First-principles data

red lead (Pb$_3$O$_4$) [Pbam, orthorhombic] was studied in r2SCAN, where its one-dimensional rms displacement of Pb atoms at 298 K equals 0.108 Å and its one-dimensional rms displacement of O atoms at 298 K equals 0.102 Å.
Within r²SCAN+rVV10, GaSiAsSe [P3m1, trigonal] is found to have a one-dimensional rms displacement of Ga atoms at 298 K of 0.107 Å, a one-dimensional rms displacement of Si atoms at 298 K of 0.101 Å, a one-dimensional rms displacement of As atoms at 298 K of 0.101 Å and a one-dimensional rms displacement of Se atoms at 298 K of 0.105 Å.
Within r2SCAN, Au$_2$LaO$_4$ [C2/c, monoclinic] is found to have a one-dimensional rms displacement of La atoms at 298 K of 0.077 Å, a one-dimensional rms displacement of Au atoms at 298 K of 0.073 Å and a one-dimensional rms displacement of O atoms at 298 K of 0.090 Å.
SrGaAs [Pnma] was studied in r²SCAN+rVV10, where its one-dimensional rms displacement of Sr atoms at 298 K equals 0.102 Å, its one-dimensional rms displacement of Ga atoms at 298 K equals 0.102 Å and its one-dimensional rms displacement of As atoms at 298 K equals 0.096 Å.
Within r²SCAN+rVV10, CeRbSe$_2$ [R$\bar{3}$m, rhombohedral] is found to have a one-dimensional rms displacement of Rb atoms at 298 K of 0.131 Å, a one-dimensional rms displacement of Ce atoms at 298 K of 0.092 Å and a one-dimensional rms displacement of Se atoms at 298 K of 0.101 Å.
Within r²SCAN+U, TiNiLa$_2$O$_6$ [P2$_1$/c, monoclinic] is found to have a one-dimensional rms displacement of La atoms at 298 K of 0.074 Å, a one-dimensional rms displacement of Ni atoms at 298 K of 0.063 Å, a one-dimensional rms displacement of Ti atoms at 298 K of 0.062 Å and a one-dimensional rms displacement of O atoms at 298 K of 0.083 Å.
Within r2SCAN, PdTiGe [P$\bar{6}$2m, hexagonal] is found to have a one-dimensional rms displacement of Ti atoms at 298 K of 0.077 Å, a one-dimensional rms displacement of Pd atoms at 298 K of 0.084 Å and a one-dimensional rms displacement of Ge atoms at 298 K of 0.077 Å.
Within r2SCAN, L12 Pd$_3$Sc is found to have a one-dimensional rms displacement of Sc atoms at 298 K of 0.081 Å and a one-dimensional rms displacement of Pd atoms at 298 K of 0.076 Å.